Simulation summary

Q: What does PET-MAD-S 1.6 (machine-learned potential) give for the (001) surface of BaIrP (space group Cmce) (3.8 Å film)?
A: The specific surface energy is 1.37 J m⁻².

Task: estimate the DFT (LDA) result for the (100) surface of Ca5LaN4 (space group C2/m) (7.6 Å film).
Answer: specific surface energy 0.71 J m⁻²

Q: What does DFT-PBEsol give for the (11-20) surface of Y4CuZn2Ga (space group R-3m) (12.4 Å film)?
A: The specific surface energy is 1.15 J m⁻².

Q: What does optB86b-vdW give for the (110) surface of TiTaMoRh (space group F-43m) (11.1 Å film) (remark: doubtful: it includes the strain energy of another functional's geometry)?
A: The specific surface energy is 2.82 J m⁻².

Task: estimate the vdW-DF3-opt2 result for the AlCa2Sr (110) surface (space group #123) (8.0 Å thin film) (remark: doubtful: it includes the strain energy of another functional's geometry).
Answer: specific surface energy 0.58 J m⁻²

Task: estimate the DFT-HSE06 result for the (010) surface of Ga5NPAs3 (space group Cm) (3.8 Å film).
Answer: specific surface energy 0.45 J m⁻²

Q: What does PET-OMat-S (machine-learned potential) give for the Al2Co2Ti (100) surface (space group #107) (11.2 Å thin film)?
A: The specific surface energy is 2.42 J m⁻².

Task: estimate the HISS result for the SnO2 (001) surface (space group #62) (16.9 Å thin film) (remark: doubtful: it includes the strain energy of another functional's geometry).
Answer: specific surface energy 0.97 J m⁻²

Q: What does DFT-PBEsol give for the YLa4Mg3 (110) surface (space group #123) (10.9 Å thin film)?
A: The specific surface energy is 0.89 J m⁻².

Q: What does r2SCAN+rVV10 give for the ZnCoY2 (110) surface (space group #225) (4.8 Å thin film) (remark: doubtful: it includes the strain energy of another functional's geometry)?
A: The specific surface energy is 1.18 J m⁻².

Task: estimate the r2SCAN+rVV10+SOC result for the (001) surface of Rh5CuAl6 (space group Immm) (19.1 Å film) (remark: doubtful: it includes the strain energy of another functional's geometry).
Answer: specific surface energy 1.99 J m⁻²

Q: What does DFT-r2SCAN give for the (010) surface of SrCO3 (space group P21/m) (10.1 Å film)?
A: The specific surface energy is 0.78 J m⁻².